Computed values

DFT (r2SCAN) predicts that Y2NiSi3 [P6/mmm] has a shear elastic modulus of 80.8 GPa, a Young's modulus of 195 GPa, a ν of 0.21, a ρ_calc of 4.81 g/cm³, a bulk modulus B of 108 GPa and a universal anisotropy index (5G_V/GR + KV/KR − 6) of 0.21. DFT (r2SCAN) predicts that Cu5Si2S7 [Cc] has a shear elastic modulus of 35.0 GPa, a Young's modulus of 92.6 GPa, a ν of 0.32, a ρ_calc of 4.07 g/cm³, a bulk modulus B of 87.1 GPa and a universal anisotropy index (5G_V/GR + KV/KR − 6) of 0.30. In the lab, Cu5Si2S7 (monoclinic) shows a density of 4.1 g/cm³. r²SCAN+rVV10 gives triclinic C12H18N4O6U [#2] a shear elastic modulus of 6.6 GPa, a Young's modulus of 17.3 GPa, a ν of 0.31, a ρ_calc of 2.37 g/cm³, a bulk modulus B of 14.2 GPa and a universal anisotropy index (5G_V/GR + KV/KR − 6) of 2.3. r²SCAN+U gives triclinic B4 Ni3 O10 Zn1 [#1] a shear elastic modulus of 57.6 GPa, a Young's modulus of 153 GPa, a ν of 0.33, a ρ_calc of 4.35 g/cm³, a bulk modulus B of 137 GPa and a universal anisotropy index (5G_V/GR + KV/KR − 6) of 1.6. DFT (r2SCAN) gives tetragonal Ge3 Mg1 Pd4 Y2 [#115] a shear elastic modulus of 29.7 GPa, a Young's modulus of 82.0 GPa, a ν of 0.38, a ρ_calc of 7.57 g/cm³, a bulk modulus B of 114 GPa and a universal anisotropy index (5G_V/GR + KV/KR − 6) of 0.59. DFT (r2SCAN) gives tetragonal Co4 Rh1 [#87] a shear elastic modulus of 97.2 GPa, a Young's modulus of 253 GPa, a ν of 0.30, a ρ_calc of 9.60 g/cm³, a bulk modulus B of 213 GPa and a universal anisotropy index (5G_V/GR + KV/KR − 6) of 1.7. DFT (r2SCAN) gives MnPdPtO6 [P-31c] a shear elastic modulus of 119 GPa, a Young's modulus of 303 GPa, a ν of 0.28, a ρ_calc of 8.36 g/cm³, a bulk modulus B of 218 GPa and a universal anisotropy index (5G_V/GR + KV/KR − 6) of 1.1. r²SCAN+U predicts that rhombohedral Cr1 Mn2 O24 P6 Ti3 [#146] has a shear elastic modulus of 63.5 GPa, a Young's modulus of 165 GPa, a ν of 0.30, a ρ_calc of 3.27 g/cm³, a bulk modulus B of 137 GPa and a universal anisotropy index (5G_V/GR + KV/KR − 6) of 0.05.